zirconium dibromide [R3m] by r2SCAN+rVV10 shifted to the HSE06 gap -> theoretical onset–gap separation (E_onset − E_gap) 0.79 eV, optical absorption edge at 10 μm⁻¹ (direct transitions only) 1.94 eV, direct optical absorption coefficient α at λ = 589 nm 43 per μm, ideal PCE at 0.5 μm absorber thickness (direct transitions only) 12.4 %
Cl6 Cs1 Li1 Sb1 [P312] by HSE -> theoretical smallest valence-to-conduction band separation at the same k-point 1.01 eV, theoretical energy gap including spin-orbit interaction 0.91 eV
Hf5 Mn4 Zn1 [P4/mmm] by r²SCAN -> elastic shear modulus 55.5 GPa, E-modulus 144 GPa, Poisson's ratio ν 0.29, ρ 11.4 g/cm3, bulk modulus under hydrostatic loading 114 GPa, Ranganathan–Ostoja-Starzewski anisotropy index 0.49
AcIBrF [R3m] by r2SCAN+rVV10 -> electron density-of-states effective mass 0.77 m_e, conduction band effective density of states Nc at 300 K 1.7e+19 cm⁻³, energy separation between the two lowest conduction bands 1.47 eV, effective hole mass 1.9 m_e, mh* (DOS) 3.9 m_e, 300 K effective density of valence-band states NV 2e+20 cm⁻³
Nb2 S2 Se4 Ta1 [Cm] by r2SCAN+rVV10 -> d ln M/d ln V 0.59, bulk modulus under hydrostatic loading 37.1 GPa
La6 Pd5 Rh1 [Immm] by r²SCAN -> N(EF) 0.71 per eV per atom
Ca2 Ge1 Ir4 Si3 [P-4m2] by r²SCAN -> principal EFG component Vzz at the Ca site 1.36 ×10²¹ V/m², EFG asymmetry parameter η at the Ca site 0.17, size of the Ca NMR quadrupolar coupling CQ 1.34 MHz, frequency of the uppermost Ca NQR line 0.287 MHz, principal EFG component Vzz at the Ge site -5.37 ×10²¹ V/m², EFG asymmetry parameter η at the Ge site 0.00
Ag1 Pt3 [R-3m] by r²SCAN -> average Bader volume of Pt 16.0 Å^3, average Bader volume of Ag 14.6 Å^3